1. Rb<sub>3</sub>AsSe<sub>4</sub> (R3c): r2SCAN magnetic moment per atom 0.00 μ_B/atom
2. Li<sub>10</sub>Hf<sub>2</sub>MoN<sub>8</sub> (P2<sub>1</sub>/m): r2SCAN density 5.10 g cm⁻³, energy above the convex hull of competing phases 36 meV/atom, E<sub>coh</sub> 4.51 eV atom⁻¹
3. TlSrF3 (P4/nmm): a learned potential, harmonic, on a structure that the potential relaxed and DFT didn't frequency of the softest zone-centre optic mode with a machine-learning interatomic potential (negative when imaginary) 39 cm-1, highest Γ-point phonon frequency without LO-TO splitting (machine-learning potential) 363 cm-1, minimum phonon frequency over cell-doubling q-points with a machine-learned interatomic potential (negative values denote imaginary frequencies) 18 cm-1, most negative phonon frequency (MLIP, 0 if no imaginary modes) 0 cm-1, maximum phonon frequency (machine-learning potential) 376 cm-1, mean phonon frequency ⟨ω⟩ (MLIP) 185 cm-1
4. Heusler MgPd<sub>2</sub>In: r2SCAN electrical resistivity due to phonon scattering at 300 K in the direction of highest conductivity, calculated with r²SCAN 6.18 μΩ cm, r2SCAN electrical resistivity anisotropy ratio (max/min) 1, ρ<sub>ph</sub>(77 K) from Ziman's formula with r2SCAN 1.27 μΩ cm, r2SCAN phonon-limited TCR at 300 K 0.35 % per K, electron momentum relaxation time at 300 K (Drude model) 12.4 fs, intraband plasma energy at the r2SCAN level 8.00 eV